r2SCAN+rVV10 shifted to the HSE06 gap run on ZnRbSbCl6 [P312] finished: n(0) = 1.87, electronic dielectric constant = 3.50, real refractive index (589 nm) = 1.94, long-wavelength Δn = 0.049, optical birefringence at 589 nm = 0.055, Abbe no. = 18
r²SCAN run on IrMo3V4 [P4/mmm] finished: V 3d contribution to N(EF) in states per eV per V atom = 0.46, Mo 4d contribution to N(EF) in states per eV per Mo atom = 0.57, Ir 5d contribution to N(EF) in states per eV per Ir atom = 0.32
r²SCAN run on Bi9Si6O26 [P1] finished: formation energy from the elements = -2.02 eV atom⁻¹
r²SCAN run on AlPd2Y [P63/mmc] finished: EFG Vzz (Y) = -5.75 ×10²¹ V/m², η of the EFG at Y = 0.00, EFG Vzz (Al) = 3.28 ×10²¹ V/m², η of the EFG at Al = 0.00, absolute value of the nuclear quadrupole coupling constant of aluminum = 11.6 MHz, highest Al NQR frequency = 3.49 MHz
r2SCAN + SOC run on Tl5PaS5 [C2/m] finished: spin-orbit-induced spin splitting in the valence band = 0.00 meV, valence-band spin-splitting constant = 0.00 eV Å, spin-orbit-induced spin splitting in the conduction band = 0.00 meV, coefficient α of the linear-in-k spin splitting in the conduction band = 0.00 eV Å
r2SCAN+rVV10 run on BeSrKCl5 [C2/c] finished: absolute value of the nuclear quadrupole coupling constant of strontium = 53.8 MHz, highest Sr NQR frequency = 8.84 MHz, EFG Vzz (Be) = 0.024 ×10²¹ V/m², η of the EFG at Be = 0.40, absolute value of the nuclear quadrupole coupling constant of beryllium = 0.030 MHz, highest Be NQR frequency = 0.016 MHz
r²SCAN run on Pt2TaTi [Cmmm] finished: net spin moment = 0.00 μ_B/atom
r²SCAN run on AuRhZr [P63/mmc] finished: EFG Vzz (Zr) = 7.13 ×10²¹ V/m², η of the EFG at Zr = 0.00, absolute value of the nuclear quadrupole coupling constant of zirconium = 30.3 MHz, highest Zr NQR frequency = 9.10 MHz, EFG Vzz (Rh) = 11.3 ×10²¹ V/m², η of the EFG at Rh = 0.00
r2SCAN shifted to the HSE06 gap run on Mn2Ba2As2O [C2/m] finished: calculated optical absorption onset relative to Eg = 0.24 eV, direct absorption onset at α = 10 μm⁻¹ = 2.33 eV, absorption coefficient at 589 nm from direct transitions = 3.6 per μm, photovoltaic efficiency limit of a 0.5 μm film from direct optical transitions = 24.6 %
r2SCAN+U run on olivine FeMnSiO4 finished: m*_DOS (electrons) = 0.46 mₑ, effective conduction band density of states (300 K) = 7.9e+18 cm⁻³, gap to the next-higher conduction band in the same spin channel = 0.76 eV, effective mass of a hole (m*h) = 13 mₑ, valence-band density-of-states effective mass = 7.5 mₑ, effective DOS Nv (T = 300 K) = 5.2e+20 cm⁻³
GW (G0W0 from r2SCAN) run on orthorhombic tungstia [Pbcn] finished: calculated Eg (direct) = 3.13 eV, QP renormalization factor Z_VBM = 0.73, QP renormalization factor Z_CBM = 0.79, bandgap calculated with spin–orbit coupling (SOC) = 3.05 eV, calculated direct gap Eg,dir with spin-orbit coupling included = 3.05 eV [experiment: WO3 (P21/c): smallest direct gap = 3.5 eV (direct optical gap, photoelectrochemical); WO3 (phase not stated): band gap = 2.7 eV (indirect, approximate)]
r2SCAN+rVV10 run on Li2TeO3 [P-1] finished: calculated Eg (direct) = 3.99 eV, bandgap calculated with spin–orbit coupling (SOC) = 3.77 eV